First-principles data

RuCo3Ni3 (space group R3m) | BEEF-vdW (remark: doubtful: it includes the strain energy of another functional's geometry) | formation energy from the elements 0.10 eV/atom
orthorhombic RhFe₃ (space group Pmmn, no. 59) | r2SCAN (remark: doubtful: it relaxed to a cell whose proportions differ from the given one's by over 8%) | atomic volume 12.9 Å^3/atom